Simulation summary

HSEsol run on Li₂Mg₃SnP₄ (I4̄2m) finished: computed electronic band gap = 2.19 eV
r²SCAN run on Zn₂Ga₂O₅ (P6₃/mmc) finished: volumetric mass density = 5.94 g/cm3, energy relative to the most stable decomposition products = 88 meV atom⁻¹, cohesive energy (E_coh) = 4.38 eV/atom
r²SCAN run on Ca₂Th₂Ge₃ (I2₁3) finished: shear modulus G = 32 GPa, Young's modulus = 81 GPa
r²SCAN run on CoGa₂Al (Cmcm) finished: atomic volume = 13.9 A^3/atom
r²SCAN run on NaCaLa₃O₆ (R3̄c) finished: volumetric mass density = 5.70 g/cm3, cohesive energy (E_coh) = 6.16 eV/atom
r²SCAN run on ThRh₃Ag₂ (P3̄m1) finished: net magnetization = 0.00 Bohr magnetons per atom
r²SCAN run on Hf13Mo3N16 (R3m), neutral N vacancy, N-rich finished: defect formation energy = 1.25 eV
r2SCAN+rVV10 run on Na₂CuSb (Cmcm) finished: volumetric mass density = 4.01 g/cm3, energy relative to the most stable decomposition products = 36 meV atom⁻¹, cohesive energy (E_coh) = 2.65 eV/atom
r²SCAN run on Pd₂CuGa (I4/mmm) finished: shear modulus G = 60 GPa, Young's modulus = 160 GPa
r²SCAN run on PtMo₂N₃ (P6̄m2), (213̄0) facet finished: surface energy σ = 2.52 J/m²
r2SCAN+rVV10 run on Sm3Ru2In (Cmcm), (100) surface finished: surface energy σ = 1.28 J/m²
r2SCAN+rVV10 run on Zr₃C₂ (P3̄m1) finished: volumetric mass density = 6.32 g/cm3, energy relative to the most stable decomposition products = 39 meV atom⁻¹, cohesive energy (E_coh) = 7.54 eV/atom, N(EF) = 0.38 per eV per atom
r2SCAN+rVV10 run on AgGaTeS (Cc) finished: E_form = -0.43 eV/atom
HSE06 run on Na₂₁Sr₂O(CN₂)₁₁(NH₂) (Cm) finished: computed electronic band gap = 4.18 eV
r²SCAN run on LaIr₂Si₂ (I4/mmm) finished: shear modulus G = 108 GPa, Young's modulus = 264 GPa
r²SCAN run on Y₃CuSiSe₇ (P6₃), As(Se) finished: width of the acceptor-related luminescence band at room temperature = 0.35 eV
HSE06 with spin-orbit coupling where it matters, over all directions run on Ba₂(SO₄)₂·H₂O (P3₁21), carriers: electrons finished: CBM effective mass = 0.60 m_e
r²SCAN run on IrGe₂ (I4₁/acd) finished: bulk modulus K = 169 GPa
r2SCAN+rVV10 run on BaSb₂Te₄ (P6₃mc), (0001) facet finished: surface energy σ = 0.15 J/m²
r2SCAN+U, at the ground state's structure run on LaAlSi₂S₆ (R3) finished: Ce(III) 5d level depth below EC (est.) = 0.23 eV
r2SCAN+rVV10 run on PbCdI4 (P21/c) finished: atomic volume = 41.8 A^3/atom
HSE06+D3 run on ordered ZnSe₀.₂S₀.₈ (R3m) finished: E_form = -0.93 eV/atom
r2SCAN+rVV10 run on LiIr4Al3 (I4/mmm) finished: shear modulus G = 136 GPa, Young's modulus = 342 GPa
r²SCAN run on Sr₂FeTiO₆ (I4/m), (100) facet finished: surface energy σ = 1.04 J/m²
r²SCAN run on PdAu₆Tl (I4/mmm) finished: E_form = -0.04 eV/atom
r²SCAN run on Na₃LiAl₄Te₈ (P4̄) finished: atomic volume = 33.3 A^3/atom
r²SCAN run on β-lithium orthotantalate, neutral Va(Ta), in the tantalum-rich limit finished: defect formation energy = 14.62 eV
r²SCAN run on Ca₄Ga₆O₁₃ (I4̄3m), (110) facet finished: ionization potential = 4.95 eV
r²SCAN run on CuScS2 (C2/m), (20-1) surface finished: surface energy σ = 0.44 J/m²
r²SCAN run on SrCaTb2Co2Ru2Si4 (P2221) (remark: 4f moments left out) finished: net magnetization = 0.05 Bohr magnetons per atom
r²SCAN run on Mn₂InN (I4/mmm) finished: net magnetization = 0.00 Bohr magnetons per atom
r²SCAN run on MgTi₄C₂N₃ (P3m1) finished: net magnetization = 0.00 Bohr magnetons per atom